Simulation summary

Calculations on Al$_{4}$TiO$_{8}$(71$\bar{1}$) surface (#12) (terminated by AlO$_{2}$ (out of Al$_{4}$TiO$_{8}$) over Al$_{3}$TiO$_{6}$ (out of Al$_{4}$TiO$_{8}$) and Al$_{4}$TiO$_{8}$) with r2SCAN yield an outer atoms move out from slab middle (O) of -0.13 Å and an outer atoms move out from slab middle (Al) of -0.52 Å.
With r2SCAN, we obtain for a small electron polaron in Zn$_{2}$AlO$_{2}$N (#36) (remark: no self-trapped carrier was found) a trapping energy of 0.00 eV.
Calculations on TiW$_{2}$AlC$_{2}$(10$\bar{1}$0) surface (#194) (terminated by 0.5 Al (out of TiAl) over W (out of WC), C (out of WC), TiAl$_{0.5}$ (out of TiAl) and WC) with r2SCAN yield a surface energy of 2.03 J/m2.
With HSE06, we obtain for the (010) surface of La(H2PO2)3 (P-1) (ending in HO over H, from the bulk band edges) an ionization potential of 7.31 eV.